DFT results

Task: estimate the r²SCAN+rVV10 result for Cu2BeSiTe4 [I-4, #82].
Answer: density 5.67 g cm⁻³, energy relative to competing phases 6 meV/atom and E_coh 3.57 eV atom⁻¹

Task: estimate the PBEsol+DMFT at 600 K with no U on the anions, paramagnetic, at long wavelengths result for iron titanium oxide (FeTi2O5) [Cmcm, #63].
Answer: long-wavelength refractive index from DMFT 2.468